Computed values

- Si₃H₈_ads → SiH₃SiHSiH₃_ads + H_ads on silicon-terminated Mo₅Si₃(110): harmonic transition-state theory on r²SCAN+rVV10//rev-vdW-DF2 (remark: the same calculation in rev-vdW-DF2 missed its lab check on barriers; it probably has a faster way to split; a reactant or product has no intact minimum) log10 of the reverse rate constant in s⁻¹ at 300 °C, per site at unit coverages 1.2
- the reaction cyclo[CH(SiI3)CHCHCHCH]* → (Cp)* + SiI3* on Si-terminated HfSi(210) (axes b < c < a): harmonic transition-state theory on rev-vdW-DF2 (remark: this method missed its lab check on barriers; an adsorbate has partly split; it probably has a faster way to split; further bonds break past the saddle) log10 of the reverse rate constant in s⁻¹ at 300 °C, per site at unit coverages -3.4
- TaSi₂(101̄2) surface reaction SiHCl₃* → SiCl₃* + H* (Si-terminated slab, 7.9 at./nm² of preadsorbed Si), slab area 1.53 × 10⁻¹⁴ cm² per cell: harmonic transition-state theory on RPBE//rev-vdW-DF2 log10 of the reverse rate constant in s⁻¹ at 300 °C, per site at unit coverages 3.0, log10 of the reactive sticking coefficient at 300 °C -15.4
- reaction AlH2(EtCp)* → AlH2* + (EtCp)* on Al-terminated Ni2Al3(10-11): harmonic transition-state theory on r²SCAN+rVV10//rev-vdW-DF2 (remark: the same calculation in rev-vdW-DF2 missed its lab check on barriers) log10 of the reverse rate constant in s⁻¹ at 300 °C, per site at unit coverages 4.8, log10 of the reactive sticking coefficient at 300 °C 0.0